Simulation summary

Q: What does r2SCAN give for La2Cu4GaSn3 [P-4m2, no. 115]?
A: The interband ε2 at 3 eV is 13 and the interband ε2 at 5 eV is 8.5.